DFT results

Crystal	System	Theory	Remark	q_IAO(O) in the ground state [e]
monoclinic HfO₂(001) film on an amorphous SiO₂ substrate	O atom (bonded to 1 Si at 1.61 Å and 2 Hf at 2.20 to 2.34 Å; 4.7 Å from the defect's centre; 0.2 Å into the monoclinic HfO2 from the interface) at an O vacancy with 2 La in place of 2 Hf beside it (charge -2; 1.0 Å into the monoclinic HfO2 from the interface) in a stack	HSE06	one small model of the interface; includes a wider rearrangement of the stack	-0.89
a-HfO₂-coated a-InGaZn₄O₇	O atom (bonded to 1 H at 0.97 Å, 2 Zn at 2.10 to 2.12 Å and 1 Hf at 2.25 Å; bonded to the added H; 1.3 Å into the amorphous InGaZn4O7 from the interface) at an O vacancy with added 2 H (charge +4; 1.2 Å into the amorphous InGaZn4O7 from the interface) in a stack	HSE06	one small model of the interface; includes a wider rearrangement of the stack; the passivant doesn't stay bonded at the defect	-0.96
HfO₂/SiO₂ doped with Al on (001)-oriented Si	O atom (bonded to 1 Si at 1.61 Å and 1 Hf at 1.93 Å with an angle of 156°; 1.5 Å into the amorphous SiO2 from the SiO2/HfO2 interface nearest the channel's upper face) in a stack	HSE06	one small model of the interface	-0.82
(001)Si/HfO₂ structure	O atom (bonded to 3 Hf at 2.09 to 2.12 Å; 3.2 Å from the defect's centre; 2.4 Å into the amorphous HfO2 from the interface) at a Si dangling bond (backed by three Si) with added Cl (charge 0; 0.3 Å into the amorphous HfO2 from the interface) in a stack	HSE06	one small model of the interface	-0.81
SiO2 on Si(110)	O atom (bonded to 2 Si at 1.62 Å with an angle of 149°; 1.6 Å from the defect's centre; 1.8 Å into the amorphous SiO2 from the interface) at a Si dangling bond (backed by two O and one Si) (charge 0; spin moment 1 μB; 1.4 Å into the amorphous SiO2 from the interface) in a stack	HSE06	one small model of the interface	-0.90
Al₂O₃/Al₀.₂₅Ga₀.₇₅N(0001) interface	O atom (bonded to 4 Al at 1.86 to 2.25 Å; 3.2 Å into the amorphous Al2O3 from the interface at the N face (000-1) of Al0.25Ga0.75N) in a stack	HSE06	one small model of the interface; the glass has partly ordered	-0.87
Al₂O₃ film on (0001)-oriented 4H-SiC	O atom (bonded to 1 C at 1.42 Å and 1 Al at 1.69 Å with an angle of 164°; 0.5 Å into the amorphous Al2O3 from the interface at the C face (000-1) of 4H-SiC) in a stack	HSE06	one small model of the interface	-0.68
a-Al₂O₃/SnO(001)	O atom (bonded to 3 Al at 1.84 to 1.88 Å; 6.1 Å into the amorphous Al2O3 from the interface) in a stack	HSE06 on HSE06+D3(BJ) geometries	one small model of the interface	-0.88
a-Al₂O₃-coated a-SiO₂	O atom (bonded to 1 Si at 1.61 Å and 1 Al at 1.74 Å with an angle of 132°; 5.3 Å from the defect's centre; 0.5 Å into the amorphous Al2O3 from the interface) at an O vacancy (charge 0; 0.6 Å into the amorphous Al2O3 from the interface) in a stack	HSE06	one small model of the interface	-0.92
Al₂O₃/In₀.₅Ga₀.₅As(110) interface	O atom (bonded to 2 Al at 1.76 to 1.89 Å and 1 Ga at 2.05 Å; 1.0 Å into the amorphous Al2O3 from the interface) in a stack	HSE06	one small model of the interface; the alloy is an ordered stand-in	-0.85
SiO₂ film on (112̄0)-oriented 4H-SiC	O atom (bonded to 2 Si at 1.60 Å with an angle of 139°; 4.9 Å into the amorphous SiO2 from the interface) in a stack	HSE06	one small model of the interface	-0.92
a-Al₂O₃-coated a-InGaZnO₄	O atom (bonded to 4 Al at 1.77 to 2.11 Å; 4.1 Å from the defect's centre; 4.5 Å into the amorphous Al2O3 from the interface) at an O vacancy (charge +2; 0.4 Å into the amorphous Al2O3 from the interface) in a stack	HSE06	one small model of the interface; includes a wider rearrangement of the stack; atoms move off their sites	-0.88
a-Al₂O₃-coated a-In₃GaZn₂O₈	O atom (bonded to 3 Al at 1.76 to 1.79 Å; 1.4 Å into the amorphous Al2O3 from the interface) in a stack	HSE06	one small model of the interface	-0.91
a-HfO₂-coated a-InGaZnO₄	O atom (bonded to 1 Zn at 1.92 Å and 2 In at 2.06 to 2.10 Å; 3.2 Å from the defect's centre; 4.6 Å into the amorphous InGaZnO4 from the interface) at an O vacancy (charge 0; 5.2 Å into the amorphous InGaZnO4 from the interface) in a stack	HSE06	one small model of the interface	-0.99
amorphous HfO2 on monolayer MoS2	O atom (bonded to 4 Hf at 2.06 to 2.44 Å; 4.2 Å from the defect's centre; 4.0 Å into the amorphous HfO2 from the interface) at an O vacancy (charge +2; 6.1 Å into the amorphous HfO2 from the interface) in a stack	HSE06 on HSE06+D3(BJ) geometries	one small model of the interface; includes a wider rearrangement of the stack	-0.75
a-HfO₂-coated a-InGa₃Zn₂O₈	O atom (bonded to 2 Ga at 1.80 to 1.91 Å and 1 Zn at 1.95 Å; 2.7 Å from the defect's centre; 5.6 Å into the amorphous InGa3Zn2O8 from the interface) at an O vacancy with added N (charge 0; spin moment 1 μB; 6.4 Å into the amorphous InGa3Zn2O8 from the interface) in a stack	HSE06	one small model of the interface	-0.90